Relaxed structures from a DFT study of Mg substituting for Mo at the coincidence interface of tetragonal MoSi2(110) with Ti-terminated TiN(111)

They can include metastable forms and reference structures, such as a clean host or a free molecule. Learned potentials proposed many of the starting structures, and made any amorphous part.

A slab (MgMo23N27Si48Ti36, net moment 3.8 μB), relaxed in r2SCAN with the first 30 atoms held:
135
Lattice="9.0347 0 0 4.4959 7.8367 0 0 0 33.79" pbc="T T F"
N 1.582 0.814 12.535
N 4.575 0.823 12.461
N 7.62 0.825 12.458
N 3.077 3.426 12.525
N 6.094 3.425 12.522
N 9.102 3.429 12.535
N 4.577 6.044 12.522
N 7.598 6.045 12.522
N 10.599 6.021 12.461
Ti 10.594 7.78 13.434
Ti 4.599 2.537 13.63
Ti 3.063 5.188 13.63
Ti 7.581 2.528 13.669
Ti 6.103 5.179 13.734
Ti 9.111 5.2 13.676
Ti 4.539 7.78 13.669
Ti 7.618 7.778 13.676
Ti 1.567 2.552 13.761
Si 3.794 1.313 15.881
Si 8.425 1.291 15.889
Si 6.064 2.585 15.906
Si 10.635 5.1 15.881
Si 3.833 6.436 15.906
Si 8.305 6.454 15.917
Mo 3.84 3.868 16.049
Mo 8.342 3.867 16.03
Mo 6.08 7.774 16.03
Mo 10.596 7.781 15.954
Si 1.594 2.567 16.229
Si 6.069 5.159 16.208
Mg 6.116 3.462 4.242
Ti 1.578 2.563 6.489
Ti 4.596 2.566 6.536
Ti 7.601 2.564 6.538
Ti 3.097 5.162 6.482
Ti 6.09 5.17 6.543
Ti 9.081 5.16 6.48
Ti 4.576 7.779 6.491
Ti 7.588 7.779 6.491
Ti 10.6 7.801 6.483
N 3.077 1.685 7.606
N 6.099 1.683 7.618
N 9.121 1.685 7.608
N 4.58 4.303 7.625
N 7.603 4.303 7.626
N 10.608 4.303 7.593
N 6.084 6.922 7.612
N 9.099 6.908 7.591
N 12.103 6.909 7.59
Ti 1.583 0.817 8.82
Ti 4.592 0.814 8.804
Ti 7.609 0.813 8.806
Ti 3.077 3.431 8.823
Ti 6.093 3.429 8.847
Ti 9.108 3.432 8.829
Ti 4.576 6.043 8.823
Ti 7.594 6.043 8.823
Ti 10.603 6.038 8.788
N 10.597 7.78 10.04
N 1.576 2.557 10.074
N 4.577 2.563 10.068
N 7.614 2.564 10.07
N 3.075 5.16 10.061
N 6.091 5.175 10.089
N 9.099 5.16 10.062
N 4.586 7.787 10.067
N 7.576 7.786 10.066
Ti 3.088 1.688 11.314
Ti 6.101 1.703 11.271
Ti 9.102 1.684 11.321
Ti 4.594 4.306 11.337
Ti 10.609 4.301 11.313
Ti 6.08 6.904 11.349
Ti 9.077 6.899 11.268
Ti 12.12 6.905 11.267
Ti 7.589 4.301 11.353
Si 2.709 0.593 18.235
Si 7.218 0.592 18.183
Mo 4.968 1.898 18.226
Si 7.224 3.209 18.236
Si 9.471 4.516 18.235
Mo 11.727 5.827 18.226
Si 4.953 7.131 18.236
Si 9.48 7.135 18.186
Mo 9.466 1.894 18.266
Si 2.727 3.224 18.307
Si 4.937 4.503 18.296
Mo 7.229 5.831 18.264
Si 3.854 1.251 20.502
Si 8.357 1.251 20.521
Si 1.558 2.546 20.527
Si 6.082 2.543 20.499
Mo 3.832 3.863 20.521
Mo 8.35 3.858 20.506
Si 6.104 5.179 20.528
Si 10.612 5.182 20.502
Si 3.807 6.473 20.499
Si 8.335 6.471 20.52
Mo 6.075 7.785 20.507
Mo 10.594 7.78 20.501
Si 2.704 0.587 22.768
Si 7.21 0.587 22.77
Mo 4.964 1.905 22.766
Mo 9.48 1.902 22.785
Si 2.714 3.216 22.78
Si 7.226 3.219 22.768
Si 4.959 4.516 22.8
Si 9.463 4.515 22.768
Mo 7.215 5.822 22.758
Mo 11.73 5.82 22.766
Si 4.961 7.128 22.768
Si 9.471 7.13 22.788
Si 3.852 1.259 25.041
Si 6.08 2.549 25.042
Mo 3.849 3.874 25.03
Mo 8.346 3.865 25.013
Si 10.614 5.176 25.041
Si 3.807 6.467 25.042
Mo 6.08 7.776 25.009
Mo 10.575 7.77 25.028
Si 8.365 1.254 25.062
Si 1.565 2.548 25.063
Si 6.132 5.195 25.108
Si 8.296 6.449 25.106
Si 2.684 0.596 27.245
Mo 4.971 1.909 27.192
Mo 9.488 1.892 27.196
Mo 11.721 5.82 27.192
Si 4.963 7.149 27.245
Si 7.185 0.568 27.314
Si 2.748 3.231 27.315
Si 7.263 3.192 27.251
Si 4.929 4.506 27.295
Si 9.468 4.469 27.25
Si 9.49 7.148 27.294

A slab (MgMo23N27Si48Ti36, net moment 5.3 μB), relaxed in r2SCAN with the first 30 atoms held:
135
Lattice="9.0347 0 0 4.4959 7.8367 0 0 0 33.79" pbc="T T F"
N 1.582 0.814 12.535
N 4.575 0.823 12.461
N 7.62 0.825 12.458
N 3.077 3.426 12.525
N 6.094 3.425 12.522
N 9.102 3.429 12.535
N 4.577 6.044 12.522
N 7.598 6.045 12.522
N 10.599 6.021 12.461
Ti 10.594 7.78 13.434
Ti 4.599 2.537 13.63
Ti 3.063 5.188 13.63
Ti 7.581 2.528 13.669
Ti 6.103 5.179 13.734
Ti 9.111 5.2 13.676
Ti 4.539 7.78 13.669
Ti 7.618 7.778 13.676
Ti 1.567 2.552 13.761
Si 3.794 1.313 15.881
Si 8.425 1.291 15.889
Si 6.064 2.585 15.906
Si 10.635 5.1 15.881
Si 3.833 6.436 15.906
Si 8.305 6.454 15.917
Mo 3.84 3.868 16.049
Mo 8.342 3.867 16.03
Mo 6.08 7.774 16.03
Mo 10.596 7.781 15.954
Si 1.594 2.567 16.229
Si 6.069 5.159 16.208
Ti 1.581 2.56 6.502
Ti 4.59 2.564 6.504
Ti 7.603 2.56 6.503
Ti 3.082 5.168 6.504
Ti 6.092 5.173 6.505
Ti 9.096 5.171 6.504
Ti 4.578 7.783 6.503
Ti 7.586 7.779 6.504
Ti 10.602 7.785 6.504
N 3.084 1.688 7.61
N 6.098 1.69 7.606
N 9.114 1.69 7.611
N 4.586 4.301 7.612
N 7.597 4.299 7.613
N 10.607 4.297 7.61
N 6.083 6.913 7.613
N 9.094 6.911 7.607
N 12.109 6.91 7.606
Ti 1.583 0.816 8.828
Ti 4.592 0.818 8.804
Ti 7.609 0.818 8.805
Ti 3.081 3.428 8.823
Ti 6.093 3.43 8.821
Ti 9.105 3.429 8.828
Ti 4.581 6.041 8.821
Ti 7.59 6.04 8.822
Ti 10.603 6.038 8.804
N 10.597 7.782 10.044
N 1.576 2.557 10.074
N 4.581 2.564 10.066
N 7.611 2.566 10.068
N 3.078 5.159 10.066
N 6.09 5.172 10.086
N 9.097 5.159 10.066
N 4.587 7.787 10.068
N 7.576 7.786 10.066
Ti 3.087 1.688 11.316
Ti 6.101 1.703 11.27
Ti 9.103 1.684 11.323
Ti 4.595 4.305 11.335
Ti 10.609 4.3 11.316
Ti 9.075 6.9 11.271
Ti 12.122 6.907 11.27
Ti 7.588 4.3 11.351
Ti 6.08 6.905 11.351
Si 2.709 0.593 18.233
Si 7.218 0.592 18.18
Mo 4.968 1.897 18.23
Si 7.224 3.209 18.235
Si 9.472 4.516 18.233
Mo 11.727 5.827 18.23
Si 4.953 7.132 18.234
Si 9.481 7.135 18.184
Mo 9.467 1.896 18.27
Si 2.727 3.224 18.305
Si 4.936 4.502 18.294
Mo 7.229 5.83 18.267
Si 3.853 1.252 20.502
Si 8.357 1.252 20.52
Si 1.558 2.546 20.525
Si 6.083 2.542 20.501
Mo 3.831 3.862 20.523
Mo 8.349 3.86 20.517
Si 6.102 5.179 20.518
Si 10.614 5.181 20.503
Si 3.807 6.473 20.499
Si 8.338 6.474 20.511
Mo 6.076 7.785 20.512
Mo 10.597 7.781 20.503
Si 2.698 0.591 22.775
Si 7.213 0.584 22.774
Mo 4.961 1.898 22.771
Mo 9.482 1.899 22.794
Si 2.716 3.212 22.783
Si 7.224 3.217 22.774
Si 4.95 4.51 22.78
Si 9.466 4.516 22.774
Mo 7.209 5.833 22.76
Mo 11.738 5.82 22.771
Si 4.961 7.135 22.774
Si 9.482 7.134 22.769
Si 6.058 2.53 25.048
Mo 3.856 3.864 25.03
Mo 8.335 3.884 25.009
Si 6.112 5.186 25.013
Si 10.643 5.186 25.048
Si 8.315 6.462 25.011
Mo 10.582 7.759 25.028
Si 3.834 1.234 25.057
Si 8.344 1.283 25.051
Si 1.551 2.581 25.053
Si 3.839 6.47 25.057
Mo 6.076 7.785 25.066
Mo 4.884 1.809 27.198
Mo 9.386 2.069 27.188
Mo 11.853 5.845 27.198
Si 7.178 0.626 27.31
Si 7.1 3.162 27.274
Si 2.702 3.267 27.311
Si 9.575 4.596 27.274
Si 2.506 0.784 27.394
Si 4.893 4.336 27.369
Si 9.657 7.095 27.368
Si 4.89 7.397 27.394
Mg 7.166 5.903 27.558

A slab (MgMo23N27Si48Ti36, net moment 3.8 μB), relaxed in r2SCAN with the first 30 atoms held:
135
Lattice="9.0347 0 0 4.4959 7.8367 0 0 0 33.79" pbc="T T F"
N 1.582 0.814 12.535
N 4.575 0.823 12.461
N 7.62 0.825 12.458
N 3.077 3.426 12.525
N 6.094 3.425 12.522
N 9.102 3.429 12.535
N 4.577 6.044 12.522
N 7.598 6.045 12.522
N 10.599 6.021 12.461
Ti 10.594 7.78 13.434
Ti 4.599 2.537 13.63
Ti 3.063 5.188 13.63
Ti 7.581 2.528 13.669
Ti 6.103 5.179 13.734
Ti 9.111 5.2 13.676
Ti 4.539 7.78 13.669
Ti 7.618 7.778 13.676
Ti 1.567 2.552 13.761
Si 3.794 1.313 15.881
Si 8.425 1.291 15.889
Si 6.064 2.585 15.906
Si 10.635 5.1 15.881
Si 3.833 6.436 15.906
Si 8.305 6.454 15.917
Mo 3.84 3.868 16.049
Mo 8.342 3.867 16.03
Mo 6.08 7.774 16.03
Mo 10.596 7.781 15.954
Si 1.594 2.567 16.229
Si 6.069 5.159 16.208
Mg 3.08 1.676 4.239
Ti 1.588 2.554 6.542
Ti 4.583 2.558 6.544
Ti 7.601 2.574 6.489
Ti 3.082 5.147 6.485
Ti 6.099 5.165 6.49
Ti 9.089 5.165 6.489
Ti 4.601 7.793 6.484
Ti 7.585 7.792 6.546
Ti 10.58 7.795 6.485
N 3.084 1.689 7.646
N 6.109 1.689 7.602
N 9.103 1.689 7.606
N 4.59 4.309 7.608
N 7.597 4.3 7.609
N 10.603 4.306 7.605
N 6.078 6.904 7.609
N 9.099 6.902 7.604
N 12.109 6.912 7.575
Ti 1.58 0.815 8.844
Ti 4.595 0.817 8.819
Ti 7.608 0.816 8.791
Ti 3.081 3.432 8.838
Ti 6.097 3.433 8.821
Ti 9.1 3.432 8.827
Ti 4.58 6.042 8.807
Ti 7.59 6.035 8.821
Ti 10.605 6.039 8.791
N 10.602 7.779 10.043
N 1.574 2.558 10.079
N 4.582 2.566 10.07
N 7.611 2.564 10.064
N 3.077 5.164 10.064
N 6.089 5.172 10.083
N 9.099 5.16 10.063
N 4.582 7.785 10.066
N 7.575 7.784 10.071
Ti 3.086 1.688 11.323
Ti 6.102 1.704 11.268
Ti 9.103 1.684 11.321
Ti 4.595 4.306 11.333
Ti 7.588 4.3 11.349
Ti 10.608 4.3 11.315
Ti 6.08 6.904 11.349
Ti 9.075 6.9 11.269
Ti 12.122 6.907 11.264
Si 2.709 0.593 18.235
Si 7.218 0.592 18.183
Mo 4.968 1.898 18.226
Si 7.224 3.209 18.236
Si 9.471 4.516 18.235
Mo 11.727 5.826 18.225
Si 4.953 7.131 18.236
Si 9.48 7.135 18.186
Mo 9.467 1.894 18.266
Si 2.727 3.224 18.307
Si 4.937 4.503 18.296
Mo 7.229 5.831 18.264
Si 3.854 1.251 20.502
Si 8.357 1.251 20.521
Si 1.558 2.546 20.527
Si 6.082 2.543 20.499
Mo 3.832 3.863 20.521
Mo 8.35 3.858 20.506
Si 6.104 5.179 20.528
Si 10.612 5.182 20.502
Si 3.807 6.472 20.499
Si 8.335 6.471 20.52
Mo 6.075 7.785 20.506
Mo 10.594 7.78 20.501
Si 2.704 0.587 22.768
Si 7.21 0.587 22.769
Mo 4.964 1.904 22.766
Mo 9.48 1.902 22.785
Si 2.714 3.216 22.779
Si 7.226 3.218 22.767
Si 4.959 4.516 22.8
Si 9.463 4.515 22.768
Mo 7.215 5.822 22.758
Mo 11.73 5.82 22.766
Si 4.961 7.127 22.768
Si 9.471 7.129 22.788
Si 3.851 1.259 25.041
Si 6.08 2.549 25.042
Mo 3.849 3.874 25.03
Mo 8.346 3.865 25.012
Si 10.614 5.176 25.041
Si 3.807 6.467 25.042
Mo 6.08 7.776 25.009
Mo 10.575 7.77 25.028
Si 8.365 1.254 25.062
Si 1.564 2.548 25.063
Si 6.131 5.195 25.108
Si 8.296 6.449 25.106
Si 2.682 0.599 27.245
Mo 4.969 1.907 27.192
Mo 9.486 1.895 27.196
Si 7.261 3.194 27.25
Si 9.467 4.472 27.249
Mo 11.723 5.82 27.192
Si 4.962 7.153 27.246
Si 7.184 0.569 27.314
Si 2.747 3.232 27.315
Si 4.929 4.505 27.295
Si 9.491 7.146 27.293

A slab (MgMo23N27Si48Ti36, net moment 3.9 μB), relaxed in r2SCAN with the first 30 atoms held:
135
Lattice="9.0347 0 0 4.4959 7.8367 0 0 0 33.79" pbc="T T F"
N 1.582 0.814 12.535
N 4.575 0.823 12.461
N 7.62 0.825 12.458
N 3.077 3.426 12.525
N 6.094 3.425 12.522
N 9.102 3.429 12.535
N 4.577 6.044 12.522
N 7.598 6.045 12.522
N 10.599 6.021 12.461
Ti 10.594 7.78 13.434
Ti 4.599 2.537 13.63
Ti 3.063 5.188 13.63
Ti 7.581 2.528 13.669
Ti 6.103 5.179 13.734
Ti 9.111 5.2 13.676
Ti 4.539 7.78 13.669
Ti 7.618 7.778 13.676
Ti 1.567 2.552 13.761
Si 3.794 1.313 15.881
Si 8.425 1.291 15.889
Si 6.064 2.585 15.906
Si 10.635 5.1 15.881
Si 3.833 6.436 15.906
Si 8.305 6.454 15.917
Mo 3.84 3.868 16.049
Mo 8.342 3.867 16.03
Mo 6.08 7.774 16.03
Mo 10.596 7.781 15.954
Si 1.594 2.567 16.229
Si 6.069 5.159 16.208
Mg 12.11 6.897 4.241
Ti 7.603 2.54 6.484
Ti 1.587 2.553 6.487
Ti 4.583 2.558 6.49
Ti 3.082 5.18 6.547
Ti 6.07 5.183 6.484
Ti 9.119 5.181 6.484
Ti 4.571 7.777 6.545
Ti 7.585 7.792 6.489
Ti 10.61 7.778 6.546
N 3.084 1.689 7.606
N 6.094 1.699 7.602
N 9.117 1.698 7.607
N 4.592 4.292 7.608
N 7.598 4.3 7.582
N 10.602 4.288 7.606
N 6.094 6.911 7.609
N 9.083 6.91 7.603
N 12.109 6.912 7.644
Ti 1.588 0.819 8.828
Ti 4.587 0.821 8.803
Ti 7.609 0.822 8.82
Ti 3.081 3.423 8.823
Ti 6.095 3.431 8.808
Ti 9.104 3.43 8.815
Ti 4.585 6.039 8.837
Ti 7.59 6.038 8.808
Ti 10.6 6.036 8.82
N 10.595 7.783 10.049
N 1.574 2.558 10.071
N 4.582 2.565 10.062
N 7.611 2.571 10.066
N 3.078 5.157 10.07
N 6.095 5.169 10.085
N 9.092 5.156 10.065
N 4.589 7.788 10.072
N 7.576 7.784 10.063
Ti 3.087 1.688 11.315
Ti 6.1 1.704 11.267
Ti 9.104 1.684 11.321
Ti 4.595 4.305 11.333
Ti 7.588 4.3 11.345
Ti 10.609 4.299 11.315
Ti 6.081 6.905 11.349
Ti 9.074 6.901 11.268
Ti 12.123 6.906 11.276
Si 2.709 0.593 18.235
Si 7.218 0.592 18.183
Mo 4.968 1.898 18.226
Si 7.224 3.209 18.236
Si 9.471 4.516 18.235
Mo 11.727 5.827 18.226
Si 4.953 7.131 18.236
Si 9.48 7.135 18.186
Mo 9.466 1.894 18.266
Si 2.727 3.224 18.307
Si 4.937 4.504 18.296
Mo 7.229 5.831 18.264
Si 3.854 1.251 20.502
Si 8.357 1.251 20.521
Si 1.558 2.546 20.527
Si 6.082 2.543 20.499
Mo 3.832 3.863 20.521
Mo 8.35 3.858 20.506
Si 6.104 5.179 20.528
Si 10.612 5.182 20.502
Si 3.807 6.473 20.499
Si 8.335 6.471 20.52
Mo 6.075 7.785 20.506
Mo 10.594 7.78 20.501
Si 2.704 0.587 22.768
Si 7.21 0.587 22.769
Mo 4.964 1.904 22.766
Mo 9.48 1.902 22.785
Si 2.714 3.216 22.779
Si 7.226 3.219 22.767
Si 4.959 4.516 22.8
Si 9.463 4.515 22.768
Mo 7.215 5.822 22.758
Mo 11.73 5.82 22.766
Si 4.961 7.128 22.768
Si 9.471 7.13 22.788
Si 3.851 1.259 25.041
Si 6.08 2.549 25.041
Mo 3.849 3.874 25.03
Mo 8.345 3.865 25.012
Si 10.614 5.176 25.041
Si 3.807 6.467 25.042
Mo 6.08 7.777 25.009
Mo 10.575 7.77 25.028
Si 8.365 1.254 25.062
Si 1.564 2.548 25.063
Si 6.131 5.195 25.108
Si 8.296 6.449 25.106
Si 2.682 0.599 27.245
Mo 4.969 1.907 27.192
Mo 9.486 1.895 27.196
Si 7.261 3.194 27.25
Si 9.467 4.472 27.249
Mo 11.723 5.82 27.192
Si 4.962 7.153 27.246
Si 7.184 0.569 27.314
Si 2.747 3.232 27.315
Si 4.929 4.505 27.295
Si 9.491 7.147 27.293
